Simulation summary

NbB2 (space group P6/mmm), Cr migration by the vacancy mechanism, on Nb's site, paired with a vacancy of Nb by optB86b-vdW on r²SCAN geometries → Cr magnetic moment at the saddle point 0.9 Bohr magnetons
cassiterite (tin dioxide), complex formed by tin-site aluminum and tin-site zinc (Al<sub>Sn</sub>–Zn<sub>Sn</sub>), lowest-energy structure taken separately for each charge by HSE06 (remark: the pair may not be bound; not checked against measurements) → lowest principal value of the force dipole tensor at defect charge q = -3, Fermi level at the top of the valence band (positive when it dilates the crystal) -9.3 eV, intermediate principal value of the force dipole tensor (elastic dipole, positive for dilation of the crystal) in the -3 charge state, E<sub>F</sub> at the valence band top -4.7 eV, highest principal component of the elastic dipole tensor, P<sub>max</sub> (charge state -3, Fermi level at the valence band maximum, positive for expansion of the host) -2.0 eV
iridium monosilicide (IrSi) (space group Pnma, No. 62), vacancy-mediated tantalum diffusion, replacing iridium, paired with an iridium vacancy, b the shortest and c the longest axis by PBEsol on r²SCAN geometries (remark: not checked against measurements; an upper bound; activation energies built on it missed their lab check) → migration energy along [010] 3.34 eV, upper bound on the migration barrier within the (100) plane 3.72 eV, upper bound on the 3D migration barrier 3.78 eV, highest transition-state energy among the impurity hops, referenced to the ground-state impurity–vacancy complex 3.34 eV
substitutional Al on a threefold-coordinated C site with three Si neighbors near the 4H-SiC/SiO<sub>2</sub> interface (polar faces), 0.9 Å deep in 4H-SiC, interface 2, C-face (000-1) 4H-SiC/SiO<sub>2</sub> by HSE06 (remark: one site in one model; its depth differs with its charge; this method missed its lab check) → thermodynamic transition level ε(0/-1) relative to the 4H-SiC valence band maximum 2.67 eV